Simulation summary

| Crystal | Space group | Method | Volume [Å3/atom] |
|---|---|---|---|
| chromium gallium germanide (CrGa4Ge) | C2/m, monoclinic | r2SCAN meta-GGA | 18.3 |